Q: What does r2SCAN+rVV10 with HSE06 band edges give for P-62m SrP(10-10) on I4/mmm Rb2HgO2(001)?
A: The band offset VBM(SrP) − VBM(Rb₂HgO₂) is 3.07 eV and the band offset CBM(SrP) − CBM(Rb₂HgO₂) is 0.81 eV.

Q: What does r2SCAN+rVV10 give for the Ti₂InN (0001)/LaB₆ (111) interface?
A: The work per unit area to separate the interface into two free surfaces is 4.13 J m-2, the shortest interfacial contact distance is 2.39 angstrom and the ΔΦ (Ti₂InN relative to LaB₆) is 0.97 eV.